Computed values

Zn2Sc2S5 (I4/mmm)
functional: r²SCAN+rVV10
D_calc: 3.72 g/cm^3
decomposition energy ΔEd (compound minus competing phases): 245 meV atom⁻¹
cohesive energy per atom: 4.44 eV per atom